| crystal | case | functional | remark | result |
|---|---|---|---|---|
| aqueous conversion of [Hf(HO2)2(OH)2(H2O)2] (distorted pentagonal bipyramidal, singlet, ligand bound by 2 O and 1 OH, protonated at O and coordinated O) to [Hf(HO2)2(OH)2(H2O)] (pentagonal bipyramidal, singlet, ligand bound by 2 O and 2 OH, protonated at coordinated O ×2) | balanced by liquid water; ligand, in any protonation state: peroxide | PBE0-D3(BJ)/SMD//B3LYP-D4 with no outer waters | not checked against measurements | standard Gibbs energy change at 25 °C -7.2 kJ/mol |
| CH3CH2CH2CH3 adsorbed on Si-terminated TiSi(210) (axes b < c < a) | - | rev-vdW-DF2 | - | C-C bond length within the adsorbate 1.53 Å |
| α-cristobalite SiO2(101) with 4.9 Q³ silanols/nm² | Hf atom (in C2H7HfO3; bonded to 3 O, and to 2 O of the surface) of the adsorbed product of the step O-Hf(OMe)3* + H2O → O-Hf(OH)(OMe)2* + MeOH (earlier: Hf(OMe)4 monomer binds at O-H and loses OMe as MeOH), coverage 0.61 × 10¹⁴ cm⁻² | HSE06 ΔSCF on r²SCAN+rVV10 geometries | its lab check passed, but had no case like this; its calibration, in a metal, may not carry over; the product may have lower forms; less sure for a transition metal in a compound | core-level Hf 4f7/2 binding energy (from the vacuum level of the adsorbate-free surface, calibrated to one measured line) 22.42 eV |
| In-Ga-Zn oxide (amorphous, 2:2:1 metal atomic ratio) | O atom (bonded to 4 In and 1 Ga at 1.93 to 2.49 Å), melt-quench model no. 2, without defects | DFT-r2SCAN | such values missed their lab check; a learned potential made the glass | quadrupole coupling C_Q of ¹⁷O 1.68 MHz; field-gradient asymmetry η 0.65 |
| oxygen vacancy near the a-HfO2/a-InGaZnO4 interface | 0.7 Å into the amorphous HfO2 from interface 2, total charge +1, reaction: H in the O vacancy → the vacancy + H on a nearby anion | DFT-r2SCAN | one path at one site in one model; not checked against measurements | forward barrier 1.93 eV; reverse barrier 0.43 eV; reaction energy (final less initial state) 1.50 eV |
| Cu substituting for Se in free-standing monolayer 2H-MoSe2 | - | DFT-HSE06 | - | most stable charge with Fermi level in mid gap 0.00 e; highest stable charge 1 e; lowest stable charge -1 e |
| ionizing collision of an electron with a free GaFI molecule producing GaI + F⁺ + 2e | - | r²SCAN-D4//ωB97X-D3(BJ) | not checked against measurements | thermochemical threshold energy at 0 K 20.99 eV |
| non-crystalline Al2O3 with 7.2 surface OH groups per square nanometer | reaction O-H* + Ru(EtCp)2 → O-Ru(EtCp)* + EtCpH (Ru(EtCp)2 = bis(ethylcyclopentadienyl)ruthenium) at a full inhibitor layer of (dimethylamino)trimethylsilane (bound by SiMe3(NMe2) + H* → SiC3H9* + C2H7N; 2.7 per nm²), less one molecule per cell,, surface cell area 1.11 nm², p = 10 Pa | transition-state theory on optB88-vdW//r²SCAN+rVV10 | not checked against measurements; an unconfirmed saddle; one patch of a glass that a learned potential made; the slab has a lower form; with estimated vibrations | log10 of the net rate per site in s⁻¹, ignoring competing reactions (150 °C) -21.4; log10 of the net rate per site in s⁻¹, ignoring competing reactions (250 °C) -17.8; log10 of the net rate per site in s⁻¹, ignoring competing reactions (350 °C) -15.3 |
| a free-standing (001) film of 6 cation layers cut from polar orthorhombic (Pca21) HfO2 | polar axis c, with 1 × (O²⁻ added on the positive face and O²⁻ taken off on the negative face) per 26 Å² cell, faces named by its polarization as cut | r²SCAN+rVV10 | not checked against measurements; the film left that phase as it relaxed, and what it became depends on the search | mean bond length in cation layer 1 (counted from the polarization's positive face) 2.053 Å; mean bond length in cation layer 2 (counted from the polarization's positive face) 2.113 Å; mean bond length in cation layer 3 (counted from the polarization's positive face) 2.119 Å; mean bond length in cation layer 4 (counted from the polarization's positive face) 2.119 Å; mean bond length in cation layer 5 (counted from the polarization's positive face) 2.113 Å; mean bond length in cation layer 6 (counted from the polarization's positive face) 2.053 Å |
| amorphous In-Zn oxide (In:Zn = 1:2) | In atom (bonded to 4 O; to 6 O without the defect; 2.49 Å from the defect) at an O vacancy holding one H (charge +1; as H on metal; the missing O was bonded to 4 In; nearest metals In at 1.9 Å, In at 2.2 Å, In at 2.5 Å, Zn at 2.9 Å and In at 2.9 Å) | DFT-r2SCAN | such values missed their lab check, which had only other elements; a learned potential made the glass | quadrupole coupling C_Q of ¹¹⁵In -246 MHz; field-gradient asymmetry η 0.16 |
| reaction Sc(Me-amd)* + H* → Sc* + HMe-amd* on Al/Sc-terminated Al3Sc(111) | HMe-amd: N,N'-dimethylacetamidine, Me-amd: N,N'-dimethylacetamidinate | harmonic transition-state theory on rev-vdW-DF2 | this method missed its lab check on barriers; the saddle is only one stage's, and another may be higher; the barrier may be too low, as DFT didn't follow the whole path; DFT didn't follow the whole path | log10 of the forward rate constant in s⁻¹ (200 °C, per site at unit coverages) -14.9; log10 of the forward rate constant in s⁻¹ (300 °C, per site at unit coverages) -10.3; log10 of the forward rate constant in s⁻¹ (400 °C, per site at unit coverages) -7.1; log10 of the backward rate constant in s⁻¹ (300 °C, per site at unit coverages) 6.6 |
| monolayer GeS in the SnS structure | at +4% strain along the armchair axis with the other axis held, uniform polarization reversal at fixed lattice | DFT-PBEsol | not checked against measurements | switching barrier 166.43 meV per 4-atom cell |